DFT results

| Crystal | Space group | Case | Functional | Remark | Result |
|---|---|---|---|---|---|
| monoclinic PtTiTe4 | P2/m | - | r²SCAN+D3(BJ) | - | calculated band gap 0.00 eV |
| orthorhombic GaInSc3N5 | Imm2 | -1.5% biaxial strain in the (001) plane | MACE-MPA-0 (machine-learned potential) | - | energy relative to the unstrained cell 6.961 meV/atom; mean in-plane stress, positive in tension -6.654 GPa |
| orthorhombic PdTiGeSi | Pmn21 | on the lattice of TiNiGeSi | PBEsol | - | density of states within about 0.2 eV of the Fermi level 0.345 states/eV per atom |
| rhombohedral Al2Zr5Ge3 | R-3m | - | PET-OMat-S (machine-learned potential) | without LO-TO splitting | top optical phonon 295 cm⁻¹ |
| monoclinic V2GeO6 | C2/m | no spin | MS-B86bl | doubtful: it includes the strain energy of another functional's geometry | energy relative to the ferromagnetic start 260.4 meV per V atom |
| monoclinic Ga2AlIn2P4As | Cm | -1.2% uniaxial strain along [100] | HSE06 | - | calculated smallest direct gap 1.982 eV; energy relative to the unstrained cell 1.304 meV/atom; uniaxial stress, positive in tension -1.525 GPa |
| rhombohedral HgKN3O6 | R3 | - | rSCAN | - | calculated smallest direct gap 2.526 eV |
| tetragonal Be2SSe | I-42d | - | PET-OMAD-S (machine-learned potential) | - | bulk modulus 84 GPa |
| tetragonal TaHfK2O6 | P4/mmm | - | PBEsol | - | energy of formation -2.70 eV per atom |
| trigonal Sn2PbS3 | P-3m1 | - | vdW-DF2 | - | calculated band gap 0.46 eV |
| YGeTaO6 | P312 | - | r2SCAN | - | mean electron mass 0.68 electron masses |
| monoclinic Li2Ge2S3 | C2/m | on the lattice of Li2Ge2Se3 | TASK | - | calculated band gap 1.64 eV |